formula & symmetry & case & functional & remark & result & experiment \\
\hline
AlBiIS$_{4}$Sb & Cm & - & SevenNet-l3i5+D3(BJ) (machine-learned potential) & - & shear modulus (VRH average) 16.89 GPa; Young's modulus (Voigt–Reuss–Hill average) 42.52 GPa; ν (Hill average) 0.258 & - \\
In$_{2}$IrRh & Pmmm & - & DFT (PBEsol) & - & ν (Hill average) 0.348; longitudinal sound speed in the polycrystalline material 4.520 km/s; polycrystalline shear wave velocity 2.183 km/s; elastic-constant Debye temperature T$_{D}$ 287.6 K & - \\
Ge3Si3C2 & Pmm2 & - & r2SCAN+SOC & - & average volume per atom 15.8 Å³/atom & - \\
AlGaN$_{4}$Sc$_{2}$ & C2/m & +2.4% (001) biaxial strain & DFT (PBEsol) & without LO-TO splitting & highest optical phonon frequency at Γ 650 cm^-1 & - \\
AsGa$_{2}$In$_{2}$Sb$_{3}$ & P3m1 & - & HSE06 hybrid DFT & - & electronic DOS in a window of about ±0.2 eV centered on the Fermi energy 0.038 states/eV per atom & - \\
Cs$_{2}$Se$_{4}$TaTl & I$\bar{4}$2m & - & HSE06 hybrid DFT & - & calculated energy gap 3.23 eV & - \\
LiNa$_{2}$S$_{4}$Ta & P$\bar{4}$2m & - & r2SCAN meta-GGA & - & average volume per atom 36.1 Å³/atom & - \\
Ag$_{2}$AuF$_{6}$Ga & C2/m & - & r2SCAN+SOC & - & hole effective mass (harmonic mean over directions) 2.663 m0 & - \\
Be$_{3}$HgS$_{3}$Se & R3m & - & r2SCAN meta-GGA & - & lowest Γ-point phonon frequency excluding acoustic modes (imaginary reported as negative) 35.79 cm^-1; ⟨ε$_{∞}$⟩ 5.934; direction-averaged n(0) 2.436 & - \\
Au$_{2}$BiCl$_{6}$Tl & R$\bar{3}$ & - & HSE06 hybrid DFT & - & calculated energy gap 3.31 eV & - \\
K4Cu4SeS3 & Imm2 & - & N12 & - & average volume per atom 21.9 Å³/atom & - \\
In$_{2}$N$_{4}$ScY & I$\bar{4}$m2 & - & DFT (PBEsol) & - & C$_{33}$ 314.1 GPa; C$_{44}$ 116.6 GPa; ν (Hill average) 0.262; longitudinal sound speed in the polycrystalline material 6.779 km/s; polycrystalline shear wave velocity 3.849 km/s; elastic-constant Debye temperature T$_{D}$ 545.5 K & - \\
HfTaCS & P-6m2 & - & HISS & - & calculated energy gap 0.00 eV & - \\
Ge$_{4}$Se$_{4}$SnTe & R3m & +0.75% (0001) biaxial strain & DFT (PBEsol) & - & lowest Γ-point phonon frequency excluding acoustic modes (imaginary reported as negative) 33.91 cm^-1 & - \\
C$_{3}$Ca$_{4}$Ir$_{2}$NPt$_{2}$ & Fmmm & fixed Sr$_{4}$Ir$_{2}$Pt$_{2}$C$_{3}$N cell & DFT (PBEsol) & - & electronic DOS in a window of about ±0.4 eV centered on the Fermi energy 0.372 states/eV per atom & - \\
ScRh3 & Pm-3m & on the lattice of TaRh3 & rVV10 & without LO-TO splitting & highest optical phonon frequency at Γ 246 cm^-1 & - \\
BAlN2 & R3m & - & DFT-LDA & - & average electron effective mass 0.40 m0 & - \\
Zr4GaSnC2 & P-6m2 & - & DFT (PBEsol) & - & room-temperature resistivity 19.3 μΩ-cm & - \\
CsF$_{6}$KPb & P3m1 & -2% (0001) biaxial strain & r2SCAN meta-GGA & without LO-TO splitting & highest optical phonon frequency at Γ 512 cm^-1 & - \\
AlGaS$_{2}$Se & Cm & - & DFT-LDA & - & average electron effective mass 0.21 m0 & - \\
NbVW2 & Fm-3m & - & HSE06 hybrid DFT & - & average volume per atom 15.5 Å³/atom & - \\
Zn4CsP2As & P4/mmm, no. 123 & - & PBEsol+SOC & doubtful: differences from other cells or methods may come from unequal k-meshes, smearings or other settings & shear modulus (VRH average) 24.51 GPa; Young's modulus (Voigt–Reuss–Hill average) 61.24 GPa; C$_{11}$ 97.83 GPa; C$_{12}$ 17.89 GPa; C$_{13}$ 22.23 GPa; C$_{33}$ 56.38 GPa & - \\
AgCu$_{2}$Sr & R$\bar{3}$m & - & r2SCAN meta-GGA & - & average volume per atom 21.7 Å³/atom & - \\
N$_{5}$Nb$_{4}$ & I4/m & -0.8% (001) biaxial strain & DFT-LDA & - & electronic DOS in a window of about ±0.2 eV centered on the Fermi energy 0.207 states/eV per atom & - \\
IrMoO$_{6}$Ru & P3m1 & +0.5% (0001) biaxial strain & HSE12s & - & average volume per atom 9.4 Å³/atom & - \\
Pt$_{2}$S$_{2}$Se$_{4}$Ti & P3m1 & -1.5% (0001) biaxial strain & HSE06+D3(BJ) & - & electronic DOS in a window of about ±0.2 eV centered on the Fermi energy 0.135 states/eV per atom; E$_{strain}$ 5.302 meV atom⁻¹; avg. in-plane stress (+ = tension) -2.972 GPa & - \\
BeCd$_{5}$Te$_{6}$ & R3 & - & WC & doubtful: it includes the strain energy of another functional's geometry & enthalpy of formation -0.34 eV per atom & - \\
ScYO3 & R-3 & - & DFT (PBEsol) & - & lowest Γ-point phonon frequency excluding acoustic modes (imaginary reported as negative) 166.2 cm^-1; lattice thermal conductivity at room temperature, averaged over x, y and z 8.866 W m⁻¹ K⁻¹; 300 K lattice thermal conductivity (LTC) transverse to the c axis 8.913 W m⁻¹ K⁻¹; lattice thermal conductivity κ$_{L}$ along c at room temperature 8.773 W m⁻¹ K⁻¹; mean phonon thermal conductivity κ$_{ph}$ at room temperature, excluding phonon-isotope scattering 8.868 W m⁻¹ K⁻¹ & ScYO3 (cubic sesquioxide, Ia-3): thermal conductivity = 4.1 W/(m K) (single crystal, undoped) \\
AgSn2 & Fm-3m & +1.6% biaxial strain in the (111) plane & PBEsol+D3(BJ) & doubtful & E$_{strain}$ -0.059 meV atom⁻¹ & - \\
wurtz-stannite Ag$_{2}$CdS$_{4}$Si & - & +0.8% (010) biaxial strain & HSE06 hybrid DFT & - & maximum distance from Ag to its first-shell neighbors 2.593 Å; strain perpendicular to the (010) plane -0.866 % & - \\
Fe$_{2}$HfSn & Fm$\bar{3}$m & - & HISS & - & average volume per atom 14.4 Å³/atom & - \\
Mg2Cd3S4Se & Imm2 & +1.5% biaxial strain in the (001) plane & r2SCAN meta-GGA & - & average volume per atom 25.1 Å³/atom & - \\